When NbGaSb (P4/nmm, tetragonal) is calculated with r2SCAN, the electrons per atom (filled shells, Sb 5s) is 1.5, the band centre from the Fermi level (filled shells, Sb 5s) is -9.47 eV, the electrons per atom (filled shells, Sb 5p) is 3.3 and the band centre from the Fermi level (filled shells, Sb 5p) is -3.10 eV.
We ran r2SCAN on Hf₂ZrAl (P4/mmm, tetragonal) and found that its electrons per atom (filled shells, Hf 5d) is 3.1, its band centre from the Fermi level (filled shells, Hf 5d) is -1.67 eV, its electrons per atom (filled shells, Zr 4d) is 3.2, its band centre from the Fermi level (filled shells, Zr 4d) is -1.66 eV, its electrons per atom (filled shells, Al 3p) is 2.4 and its band centre from the Fermi level (filled shells, Al 3p) is -2.51 eV.
We ran r2SCAN+rVV10 on C₁₄H₁₄FNO₂ (P1̄, triclinic) and found that its electrons per atom (filled shells, N 2p) is 3.6, its band centre from the valence band top (filled shells, N 2p) is -5.99 eV, its electrons per atom (filled shells, F 2p) is 5.3 and its band centre from the valence band top (filled shells, F 2p) is -5.55 eV.
We ran r2SCAN on Ba8Ag2Sn (P1) and found that its electrons per atom (filled shells, Ba 5p) is 6.0, its band centre from the Fermi level (filled shells, Ba 5p) is -14.55 eV, its electrons per atom (filled shells, Ag 4d) is 9.9, its band centre from the Fermi level (filled shells, Ag 4d) is -4.76 eV, its electrons per atom (filled shells, Sn 5s) is 1.8 and its band centre from the Fermi level (filled shells, Sn 5s) is -6.58 eV.
When RbNa₂InBr₆ (R3, rhombohedral) is calculated with r2SCAN+rVV10, the electrons per atom (filled shells, Rb 4p) is 6.0, the band centre from the valence band top (filled shells, Rb 4p) is -8.94 eV, the electrons per atom (filled shells, In 5s) is 0.9, the band centre from the valence band top (filled shells, In 5s) is -5.13 eV, the electrons per atom (filled shells, In 5p) is 1.5 and the electrons per atom (filled shells, Br 4p) is 5.5.
When Rb₃K₄AgBr₈ (C2/m, monoclinic) is calculated with r2SCAN+rVV10, the electrons per atom (filled shells, Rb 4p) is 6.0, the band centre from the valence band top (filled shells, Rb 4p) is -9.37 eV, the electrons per atom (filled shells, K 3p) is 6.0, the band centre from the valence band top (filled shells, K 3p) is -12.23 eV, the electrons per atom (filled shells, Ag 4d) is 10 and the band centre from the valence band top (filled shells, Ag 4d) is -1.58 eV.
We ran r2SCAN+rVV10 on CuAu-ordered In₀.₅Al₀.₅As and found that its electrons per atom (filled shells, As 4p) is 3.8 and its band centre from the valence band top (filled shells, As 4p) is -2.64 eV.
When LaYPtCu (Amm2, orthorhombic) is calculated with r2SCAN, the electrons per atom (filled shells, La 5d) is 2.3, the band centre from the Fermi level (filled shells, La 5d) is -2.32 eV, the electrons per atom (filled shells, La 4f) is 0.2, the band centre from the Fermi level (filled shells, La 4f) is -2.10 eV, the electrons per atom (filled shells, Y 4d) is 1.9 and the band centre from the Fermi level (filled shells, Y 4d) is -2.19 eV.
When CaFeB (P4/nmm, tetragonal) is calculated with r2SCAN+rVV10, the electrons per atom (filled shells, Fe 3d) is 6.9, the band centre from the Fermi level (filled shells, Fe 3d) is -2.44 eV, the electrons per atom (filled shells, B 2p) is 2.8 and the band centre from the Fermi level (filled shells, B 2p) is -3.19 eV.
When CuZnSb2 (Amm2) is calculated with r2SCAN, the electrons per atom (filled shells, Sb 5p) is 3.7 and the band centre from the Fermi level (filled shells, Sb 5p) is -3.14 eV.
We ran r2SCAN on La₂Co₃As₄ (P4̄m2, tetragonal) and found that its electrons per atom (filled shells, La 5d) is 2.2, its electrons per atom (filled shells, La 4f) is 0.2, its band centre from the Fermi level (filled shells, La 4f) is -1.82 eV, its electrons per atom (filled shells, Co 3d) is 7.9, its band centre from the Fermi level (filled shells, Co 3d) is -1.89 eV and its electrons per atom (filled shells, As 4s) is 1.6.
When YFeCrO₅ (P2₁/c, monoclinic) is calculated with r2SCAN+U, the electrons per atom (filled shells, O 2p) is 5.0 and the band centre from the valence band top (filled shells, O 2p) is -3.23 eV.